Calculated properties

Task: estimate the r2SCAN+rVV10 result for CrGa2S4 (space group No. 164) (biaxially strained by -0.75% in the (0001) plane).
Answer: magnetic moment 0.6 μB/atom